DFT results

According to PET-OMat-S (machine-learned potential), a neutral Sn monovacancy (V_Sn) (site 1 of 3) in monoclinic Sn3Ge2SiN8 (Pm, no. 6) (28-atom supercell, referenced to the pure elements) has a formation energy of 7.70 eV.
At the r2SCAN+D4 level, a neutral Ga monovacancy (V_Ga) in trigonal In3GaSe3S (P3m1, no. 156) (32-atom supercell, referenced to the pure elements) (remark: doubtful: it includes the strain energy of another functional's geometry) shows a formation energy of 2.51 eV.
At the r²SCAN level, a neutral Zr monovacancy (V_Zr) in hexagonal ZrN (P6_3/mmc, no. 194) (36-atom supercell, N-rich conditions) shows a formation energy of 0.33 eV.
According to r2SCAN+D3(BJ), a neutral N monovacancy (V_N) (next to 2 Ti and 4 Zr) in tetragonal ZrTi2N3 (I4/mmm, no. 139) (30-atom supercell, referenced to the pure elements) has a formation energy of 3.49 eV.
At the AM05 level, a neutral As interstitial in Al4P3As (Cm) (48-atom cell, from the pure elements) (remark: doubtful: it includes the strain energy of another functional's geometry) shows a formation energy of 3.34 eV.
According to PW91, a neutral O monovacancy (V_O) (next to 3 Mg and 1 Zn) in trigonal MgCaZnO3 (P3m1, no. 156) (24-atom supercell, referenced to the pure elements) has a formation energy of 5.36 eV.
According to rSCAN, a neutral Al monovacancy (V_Al) (site 2 of 2) in rhombohedral Y2AlN3 (R3, no. 146) (24-atom supercell, referenced to the pure elements) (remark: doubtful: it includes the strain energy of another functional's geometry) has a formation energy of 8.17 eV.
According to SCAN, a neutral O monovacancy (V_O) (next to 1 Si) in tetragonal Zr2GeSiO8 (I-4, no. 82) (24-atom supercell, referenced to the pure elements) (remark: doubtful: it includes the strain energy of another functional's geometry) has a formation energy of 6.41 eV.